Simulation summary

formula & symmetry & system & functional & remark & result \\
\hline
wurtzite CdSe & P63mc & Zr on Cd's site & r2SCAN+rVV10 with HSE06 band edges & a further charge may be stable & highest stable charge 2 e; lowest stable charge 0.00 e \\
3C-SiC & F-43m & Ni on Si's site & r2SCAN with HSE06 band edges & this method missed its lab check & highest stable charge 2 e; lowest stable charge -1 e \\
YAl$_3$N$_4$ & Cm & Co in an interstitial position, ordered phase of the alloy & HSE06 hybrid DFT & a lower state may be missing; a further charge may be stable; this method missed its lab check & highest stable charge 3 e \\
boron carbide & Cm & Al in an interstitial position & r2SCAN with HSE06 band edges & a lower state may be missing; a further charge may be stable & highest stable charge 3 e; lowest stable charge -2 e \\
α-Si3N4 & P31c & Bi on Si's site, on the 6c site with 4 N neighbours at a mean 1.74 Å & r2SCAN with HSE06 band edges & a further charge may be stable; this method missed its lab check & highest stable charge 1 e \\
tantalum(V) nitride & Cmcm & substitutional O impurity at the N site, 8f site, 3-fold Ta coordination, ⟨d⟩ = 2.01 Å & r2SCAN with HSE06 band edges & a further charge may be stable; this method missed its lab check & highest stable charge 1 e; lowest stable charge 0.00 e \\
wurtzite zinc(II) oxide & P6$_3$mc & substitutional Mg impurity at the Zn site & DD-RSH-CAM & a charge may not be stable; a further charge may be stable & highest stable charge 2 e; lowest stable charge 0.00 e \\
carbon & Fd$\bar{3}$m & Na in an interstitial position & HSE06 hybrid DFT & the carriers may be the host's own; a lower state may be missing; a further charge may be stable; this method missed its lab check & highest stable charge 1 e; lowest stable charge 0.00 e \\
ScAl$_7$N$_8$ & Cm & Zn in an interstitial position, ordered phase of the alloy & DD-RSH-CAM & a lower state may be missing; this method missed its lab check & highest stable charge 2 e \\
ferroelectric orthorhombic hafnia & - & substitutional Mn impurity at the Hf site & r2SCAN with HSE06 band edges & a lower state may be missing; a charge may not be stable; the carriers may be the host's own; a further charge may be stable; this method missed its lab check & highest stable charge 3 e \\
diamond-cubic Ge & Fd-3m & Sr on Ge's site & DD-RSH-CAM & a further charge may be stable; this method missed its lab check & highest stable charge 0.00 e; lowest stable charge -2 e \\
normal spinel magnesium aluminum oxide & - & substitutional Mo impurity at the Mg site & HSE06 hybrid DFT & - & highest stable charge 4 e \\
galena (lead(II) sulfide) & Fm$\bar{3}$m & substitutional Sn impurity at the Pb site & r2SCAN+rVV10 with HSE06 band edges & a charge may not be stable; this method missed its lab check & highest stable charge 2 e; lowest stable charge 0.00 e \\
α-SnO & P4/nmm & Ag on Sn's site & DD-RSH-CAM & this method missed its lab check & highest stable charge 0.00 e; lowest stable charge -1 e \\
molybdenite (molybdenum disulphide) & P6$_3$/mmc & Cu in an interstitial position & DD-RSH-CAM & a lower state may be missing; this method missed its lab check & highest stable charge 1 e; lowest stable charge 0.00 e \\
alpha-arsenic selenide & - & Zn in an interstitial position & r2SCAN+rVV10 with HSE06 band edges & a further charge may be stable; a lower state may be missing & highest stable charge 2 e; lowest stable charge 0.00 e \\